Crystal; Symmetry; Case; Functional; Density of states within about 0.4 eV of the Fermi energy [states/eV per atom]
Hf4O; C2/c; Zr substituting for Hf (14-fold site), 1 in 24; DFT (r2SCAN); 0.533
Ag₄Cu₃Al; R3m; palladium substituting for silver (site 1 of 4), 1/16 substitution; DFT (r2SCAN); 0.267
InCuGa₂O₄; C2/m; -; DFT (r2SCAN); 0.098
LaRuFeP2; I-4m2; Zr substituting for La, 1 in 5; hybrid DFT (HSE06); 0.284